RuCu3Al5 (I-4m2)
functional: PET-OMat-S (machine-learned potential)
elastic constant C44: 47.74 GPa
Poisson's ratio (Hill average): 0.361
longitudinal speed of sound in a polycrystal: 5.547 km/s
transverse speed of sound in a polycrystal: 2.591 km/s
elastic Debye temperature: 346.6 K

NiPt2Ru3 (No. 12)
functional: r²SCAN
elastic Debye temperature: 441.2 K

Ba2SeH2 (I4/mmm), +0.8% uniaxial strain along [100]
functional: SCAN
calculated smallest direct gap: 2.407 eV

GeSi5 (No. 164), uniaxially strained by +2% along [0001], zero transverse strain
functional: PBEsol
remark: doubtful: the gap is so narrow that the bands may be inverted
mean electron effective mass: 0.27 m_e

Ga2Ni4YLa (No. 187)
functional: HSE06
bulk modulus: 94 GPa

Cr5CsSe8 (No. 12)
functional: PBEsol
volume: 21.3 Å³/atom

CsScSe2O8 (No. 164)
functional: HSE06+BSE
binding energy of the lowest direct exciton: 1.982 eV
reflectance at 589 nm: 7.526 %
refractive index at 589 nm: 1.756

BaSrCaFeO6 (P42/mmc)
functional: PET-OMat-S (machine-learned potential)
volume: 14.0 Å³/atom